DFT results

According to r2SCAN+SOC, a (110)-oriented surface of Zr-Pt-Ag compound Zr₄PtAg in P4/mmm (9.4 Å thick) (remark: doubtful: it includes the strain energy of another functional's geometry) has a surface energy per unit area of 1.80 J/m^2.

At the r2SCAN+SOC level, the (010) surface of Hf3Se in Cmcm (10.2 Å film) (remark: doubtful: it includes the strain energy of another functional's geometry) shows a surface energy per unit area of 2.07 J/m^2.

At the DFT (r2SCAN) level, the (110) surface of RhPt5Pd4 in P4/mmm (5.8 Å film) shows a surface energy per unit area of 2.00 J/m^2.

According to r2SCAN+rVV10, a (001)-oriented surface of KHgS (potassium mercury sulfide) in C2/m (14.2 Å thick) (remark: doubtful: it includes the strain energy of another functional's geometry) has a surface energy per unit area of 0.27 J/m^2.

At the PET-OMat-S (machine-learned potential) level, a (010)-oriented surface of Ge2 Se1 Sn1 Te2 in Cm (8.3 Å thick) shows a surface energy per unit area of 0.20 J/m^2.

According to DFT (r2SCAN), the (100) surface of CsCNSe in Pnma (8.1 Å film) has a surface energy per unit area of 0.13 J/m^2.

At the DFT (r2SCAN) level, a (110)-oriented surface of Pb3 Se3 Sn1 Te1 in P4mm (15.7 Å thick) shows a surface energy per unit area of 0.22 J/m^2.

According to DFT (r2SCAN), a (100)-oriented surface of MgCoGe (magnesium cobalt germanide) in P4/nmm (5.8 Å thick) has a surface energy per unit area of 1.50 J/m^2.

According to DFT-PBEsol, the (010) surface of YAsSe in Pnma (5.8 Å film) has a surface energy per unit area of 1.38 J/m^2.

At the DFT-PBEsol level, a (010)-oriented surface of MgNi₅P₂ (magnesium nickel phosphide) in Immm (15.9 Å thick) shows a surface energy per unit area of 1.92 J/m^2.

According to hybrid DFT (HSE06), a (110)-oriented surface of Ti-Ta-Mo-Rh compound TiTaMoRh in F4̄3m (11.1 Å thick) (remark: doubtful: it includes the strain energy of another functional's geometry) has a surface energy per unit area of 2.89 J/m^2.

According to HSE03, a (100)-oriented surface of V₃PtN (vanadium platinum nitride) in C2/m (4.4 Å thick) (remark: doubtful: it includes the strain energy of another functional's geometry) has a surface energy per unit area of 2.66 J/m^2.